{"formula": "rhombohedral GeTe", "sg": "R3m", "case": "polar rhombohedral structure, shear on the (101̄1) plane along [1̄21̄0], other stress components relaxed", "xc": "DFT-r2SCAN", "τ_true at shear strain γ = 1.4% [GPa]": 0.55, "τ_true at shear strain γ = 2.4% [GPa]": 0.95, "τ_true at shear strain γ = 3% [GPa]": 1.15, "τ_true at shear strain γ = 3.5% [GPa]": 1.35, "τ_true at shear strain γ = 4.4% [GPa]": 1.66, "τ_true at shear strain γ = 5.2% [GPa]": 1.97}